DFT (r2SCAN) gives hafnium solute at the Σ5 (310)[001] coincidence-site-lattice symmetric tilt boundary in bcc molybdenum (substituting on the most open Mo site, one solute atom per 0.78 nm²) (remark: this method missed its lab check) a segregation energy relative to a substitutional site in bulk Mo (negative = favorable segregation) of -0.30 eV.